α-cristobalite SiO2(101) with 4.9 single silanols per nm², C atom (in C10H31N5Ta; bonded to 3 H and N; one of 10 alike) of reacted Ta(NMe2)5 (turned into C10H31N5Ta (with H from the slab, on O)), coverage 0.61 per nm² / PBEsol ΔSCF on r2SCAN+rVV10 geometries (remark: not checked against measurements; other products may be lower) / core-level C 1s binding-energy shift (relative to C bonded to 3 H and N in gaseous Ta(NMe2)5) -0.06 eV
clean Mo(110), C atom (bonded to 3 H and N; one of 9 alike) of intact adsorbed Ta(NMe2)5, surface coverage 0.89 nm⁻² / PBEsol ΔSCF on r2SCAN+rVV10 geometries (remark: not checked against measurements; partly dissociated, with a bond stretched by over 18%; at best metastable, as a reacted form is lower) / C 1s XPS chemical shift vs. C bonded to 3 H and N in gas-phase Ta[N(CH3)2]5 (adsorbate-free surface work function added) -0.43 eV
clean Ru(0001), C atom (in C8H10ORu; bonded to 2 H, C and Ru) of reacted RuCpEt(CO)2 (split into C8H10ORu (on Ru) and CO (on Ru)), surface coverage 0.99 nm⁻² / RPBE ΔSCF on r2SCAN+rVV10 geometries (remark: not checked against measurements; other products may be lower) / core-level C 1s binding-energy shift (relative to C bonded to 2 H, C and Ru in gaseous RuCpEt(CO)2, after adding the adsorbate-free surface's work function) -1.17 eV
clean monoclinic HfO₂(-111) surface, C atom (bonded to 3 H and Si; one of 3 alike) of intact adsorbed SiMe3Cl, surface coverage 0.76 nm⁻² / HSE06 ΔSCF on r2SCAN+rVV10 geometries (remark: not checked against measurements; at best metastable, as a reacted form is lower) / C 1s CLS (ref.: C bonded to 3 H and 1 Si in gas-phase TMSCl) 0.10 eV